Simulation summary

cluster of 3 molybdenum atoms on the (101) face of α-cristobalite SiO2 bearing 4.9 NH2 groups per square nanometer by r2SCAN+rVV10 (remark: the surface is metastable, as it has a lower form; this method missed its lab check; reactions weren't searched for, so a lower one may exist) -> relative energy of the surface-bond-cleaving geometry versus the lowest-lying intact geometry -1.38 eV
m-ZrO2, interstitial ruthenium by r2SCAN with HSE06 band edges (remark: a lower state may be missing) -> zero-phonon transition energy for hole capture by the q = +1 defect 2.72 eV, Franck–Condon relaxation energy on hole trapping by the +1 charge state 1.37 eV, average phonon energy for hole capture in charge state +1 41 meV, classical hole capture barrier from the configuration coordinate diagram (initial charge +1) 0.33 eV, 300 K emission peak width (FWHM) for capture of a VBM hole by the +1 charge state 0.69 eV
Si, pair made of interstitial fluorine and a lattice vacancy, charge 0, spin 1/2, about Cs symmetry, nucleus: Si with 4 Si at 2.35 to 2.36 Å, 3.74 Å from the atom with the most spin, mean of 2 alike by DD-PBE0 on HSE06 geometries (remark: the isotropic part lacks core polarization) -> ²⁹Si a_iso -30.2 MHz, axial component b of the ²⁹Si hyperfine tensor (A∥ = a + 2b) -3.68 MHz
aqueous-phase reaction of H2F3⁻ with Si(SiH3)(OH)2-SiH3 (Si cluster model) that breaks the Si-Si bond, 3 additional explicit water molecules, 1 M etchant, associative mechanism by r2SCAN-D4/SMD//B3LYP-D4 (remark: this method missed its lab check; the change with temperature is unreliable) -> log10 of the Eyring rate constant per bond (s⁻¹) at 80 °C and 1 M etchant 4.7